DFT results

hydroxylated monoclinic ZrO2(-111), with 4.5 bridging OH per nm², carrying the product of Ru(acac)2(CO)2 → Ru(acac)(CO)2* + acac*, reaction Ru(acac)(CO)2* + H2 → RuH(CO)2* + Hacac, 1.33 nm² cell by r2SCAN+rVV10 (remark: the precursor's own reaction is doubtful) -> length of the new Ru-H bond in the product 1.65 Å